At the DFT-LDA level, InGaS2 (space group #156) (at the lattice parameters of InGaSe2) shows a mean electron mass of 0.15 m_e.
At the GGA-PBEsol level, K3Na2AuO2Te (space group #115) ((001) in-plane biaxial strain of -1%) shows a mean electron mass of 1.11 m_e.
At the GGA-PBEsol level, Na4BaAs2 (space group #166) ((10-10) in-plane biaxial strain of +1%) shows a mean electron mass of 0.07 m_e.
According to HSE, Rb4BeAsP (space group #160) (at the lattice parameters of Cs4BeAsP) has a mean electron mass of 0.28 m_e.
At the TASK level, cobalt niobate (space group #12) shows a mean electron mass of 2.91 m_e.
At the DFT-LDA level, GeF4 (space group C2/c) shows a mean electron mass of 0.64 m_e.
At the GGA-PBEsol level, Ba2Hg4Si3GeO14 (space group Pm) shows a mean electron mass of 0.38 m_e.
At the r2SCAN+D3(BJ) level, Ag2AlBSe4 (space group #82) shows a mean electron mass of 0.16 m_e.
At the SCAN level, NaGeBiTe3 (space group #156) (+1% axial strain in the [0001] direction) shows a mean electron mass of 0.18 m_e.
At the r²SCAN level, Zr3GeO8 (space group I-42m) shows a mean electron mass of 1.32 m_e.
At the r2SCAN+rVV10 level, indium telluride chloride (space group #12) (remark: doubtful: the cells may differ in a second way, such as a distortion that only some of them made, so their differences needn't come from the stated change) shows a mean electron mass of 0.47 m_e.
According to DFT-LDA, Sn3Si2GeN8 (space group Cm) (at 2.5 GPa) has a mean electron mass of 0.33 m_e.